Calculated properties

At the DFT-HSE06 level, a H interstitial defect next to a substitutional B impurity at the Si site in quartz (silicon(IV) oxide) (P3221) (total magnetic moment 1 μB for q = -1 and 0 μB for q = -2) (remark: one charge is never the lowest (negative U); it has rearranged away from the named sites; the pair isn't bound at some charges; one vibration describes it poorly; such values missed their lab check) shows a Huang–Rhys factor S for relaxation in charge state -1 from the geometry of charge state -2 of 70, an effective mode energy in charge state -1, one-dimensional -1/-2 configuration coordinate of 34 meV, a Huang–Rhys factor S for relaxation in charge state -2 from the geometry of charge state -1 of 41, an effective mode energy in charge state -2, one-dimensional -1/-2 configuration coordinate of 65 meV and a luminescence band width at 0 K for capture of a hole by the defect with charge -2 of 0.73 eV.

According to CCSD(T)//ωB97X-D3(BJ), the gas-phase dissociation pyrazole → C3H3N2 (SMILES C1=C[N]N=C1) + H (remark: not checked against measurements) has a bond dissociation energy at 0 K of 4.62 eV.

According to dielectric-dependent range-separated hybrid r2SCAN, Ru substituting for Mo in free-standing monolayer 2H-MoTe2 (remark: a charge is only barely stable; such values missed their lab check) has a transition level ε(2+/+) measured from the VBM of 0.05 eV, a transition level ε(2+/+) measured down from the CBM of 1.86 eV and a (+2/+1) transition level referenced to vacuum of -5.35 eV.

At the B2GP-PLYP-D3(BJ)//ωB97X-D3(BJ) level, the gas-phase dissociative electron attachment e⁻ + nPrCOOH → nPr⁻ + HOCO (parent molecule: butyric acid) (remark: not checked against measurements) shows a thermodynamic threshold (T = 0 K) of 4.06 eV.